DFT results

| compound | space group | system | functional | remark | result |
|---|---|---|---|---|---|
| CdS | F-43m | in tension along [100], other stresses relaxed | RPBE | past the first instability in r2SCAN | σ_true at 25% tensile strain 11.1 GPa; σ_true at 27.5% tensile strain 12.3 GPa; σ_true at 30% tensile strain 13.5 GPa; σ_true at 32.5% tensile strain 14.6 GPa; σ_true at 35% tensile strain 15.6 GPa; σ_true at 37.5% tensile strain 16.5 GPa |
| Ge | Fd-3m, cubic | ordered alloy with Sb substituting for 1 of 16 Ge atoms, Ge15Sb (R3m), uncharged cell, stretched in the [111] direction with all other strains free to relax | r2SCAN | - | σ_true at 15% tensile strain 11.5 GPa; σ_true at 17.5% tensile strain 11.9 GPa; σ_true at 20% tensile strain 11.7 GPa; σ_true at 22.5% tensile strain 9.07 GPa |
| Mo | Im-3m, cubic | ordered alloy with Y substituting for 1 of 16 Mo atoms, neutral Mo15Y supercell, space group Pm-3m, uniaxial tension along [100], transverse stresses relaxed | r2SCAN | - | σ_true at 1% tensile strain 3.54 GPa; σ_true at 2.5% tensile strain 8.44 GPa; σ_true at 5% tensile strain 15.4 GPa; σ_true at 7.5% tensile strain 20.8 GPa; σ_true at 10% tensile strain 24.6 GPa; σ_true at 12.5% tensile strain 25.5 GPa |
| SiC | P63mc, hexagonal | wurtzite, uniaxial tension along [2-1-10], all other stress components relaxed | r2SCAN | - | σ_true at 15% tensile strain 51.0 GPa; σ_true at 17.5% tensile strain 55.1 GPa; σ_true at 20% tensile strain 58.2 GPa; σ_true at 22.5% tensile strain 60.4 GPa; σ_true at 25% tensile strain 61.8 GPa; σ_true at 27.5% tensile strain 62.3 GPa |
| intermetallic PtAl2 | Fm-3m, cubic | fluorite structure, uniaxial tension along [210], all other stress components relaxed | r2SCAN | - | σ_true at 1% tensile strain 1.16 GPa; σ_true at 2.5% tensile strain 2.89 GPa; σ_true at 5% tensile strain 5.88 GPa; σ_true at 7.5% tensile strain 8.66 GPa |
| BAs | F-43m, cubic | uniaxial tension along [111] superimposed on a constant hydrostatic pressure of 8 GPa, other stress components relaxed, stress and strain relative to the hydrostatic state | RPBE | - | σ_true at 1% tensile strain 3.48 GPa; σ_true at 2.5% tensile strain 8.43 GPa; σ_true at 5% tensile strain 15.9 GPa; σ_true at 7.5% tensile strain 22.2 GPa; σ_true at 10% tensile strain 27.4 GPa; σ_true at 12.5% tensile strain 31.2 GPa |
| BN | P63/mmc, hexagonal | layered hexagonal polymorph under tensile loading along [2-1-10], other stresses relaxed | optB88-vdW | - | σ_true at 1% tensile strain 8.12 GPa; σ_true at 2.5% tensile strain 19.5 GPa; σ_true at 5% tensile strain 37.0 GPa; σ_true at 7.5% tensile strain 52.0 GPa; σ_true at 10% tensile strain 64.6 GPa; σ_true at 12.5% tensile strain 75.4 GPa |
| zirconium boride (ZrB2) | P6/mmm, hexagonal | AlB2-type, uniaxial tension along [0001], other stress components relaxed | r2SCAN | - | σ_true at 15% tensile strain 41.9 GPa; σ_true at 17.5% tensile strain 45.7 GPa; σ_true at 20% tensile strain 48.9 GPa; σ_true at 22.5% tensile strain 51.5 GPa; σ_true at 25% tensile strain 53.4 GPa; σ_true at 27.5% tensile strain 54.5 GPa |
| intermetallic CoAl | Pm-3m, cubic | uniaxial tension along [100] superimposed on a constant hydrostatic pressure of 4 GPa, other stress components relaxed, stress and strain relative to the hydrostatic state | r2SCAN | run without spin, though a magnetic state lies lower at the highest stress; past the first instability in r2SCAN | σ_true at 42.5% tensile strain 42.1 GPa; σ_true at 45% tensile strain 44.5 GPa; σ_true at 47.5% tensile strain 46.5 GPa; σ_true at 50% tensile strain 48.3 GPa; σ_true at 52.5% tensile strain 49.9 GPa; σ_true at 55% tensile strain 51.0 GPa |
| ZrAl3 | I4/mmm | D023 structure, in tension along [100], other stresses relaxed | RPBE | past the first instability in r2SCAN | σ_true at 12.5% tensile strain 16.3 GPa; σ_true at 15% tensile strain 17.7 GPa; σ_true at 17.5% tensile strain 18.5 GPa; σ_true at 20% tensile strain 18.8 GPa; σ_true at 20.6% tensile strain 18.7 GPa |
| platinum silicide (PtSi) | Pnma, orthorhombic | MnP-type, b < a < c, uniaxial tension along [010], all other stress components relaxed | r2SCAN | in r2SCAN the structure is unstable, or nearly so, even before it's strained | σ_true at 1% tensile strain 1.72 GPa; σ_true at 2.5% tensile strain 4.31 GPa; σ_true at 5% tensile strain 8.50 GPa; σ_true at 7.5% tensile strain 12.6 GPa; σ_true at 10% tensile strain 16.1 GPa; σ_true at 12.5% tensile strain 18.7 GPa |
| Ru | Fm-3m | under a constant hydrostatic pressure of 8 GPa, in tension along [111], other stresses relaxed, stress and strain counted from the hydrostatic state | r2SCAN | past the first instability in r2SCAN | σ_true at 20% tensile strain 58.8 GPa; σ_true at 22.5% tensile strain 58.1 GPa; σ_true at 25% tensile strain 56.6 GPa |
| intermetallic Al3Sc | Pm-3m, cubic | L12 structure, P = 4 GPa held constant, [100] uniaxial tension, other stresses relaxed, stress and strain zeroed at the hydrostatic state | r2SCAN | past the first instability in r2SCAN | σ_true at 15% tensile strain 18.8 GPa; σ_true at 17.5% tensile strain 19.7 GPa; σ_true at 20% tensile strain 20.9 GPa; σ_true at 22.5% tensile strain 21.9 GPa; σ_true at 25% tensile strain 22.6 GPa; σ_true at 27.5% tensile strain 23.1 GPa |
| CdTe | F-43m | in tension along [221], other stresses relaxed | r2SCAN | - | σ_true at 1% tensile strain 0.45 GPa; σ_true at 2.5% tensile strain 1.11 GPa; σ_true at 5% tensile strain 2.19 GPa; σ_true at 7.5% tensile strain 3.18 GPa; σ_true at 10% tensile strain 4.04 GPa; σ_true at 12.5% tensile strain 4.74 GPa |
| AlN | P63mc | ordered alloy with Y on 1 of 4 Al sites, wurtzite structure, neutral Al3YN4 cell of symmetry P3m1, Y fills whole (0001) planes, in tension along [0001], other stresses relaxed | r2SCAN | the cell distorts with no load, and only one orientation of that was followed; a plane has slipped, so the cell is no longer wurtzite | σ_true at 13.8% tensile strain 34.1 GPa; σ_true at 17.5% tensile strain 30.4 GPa |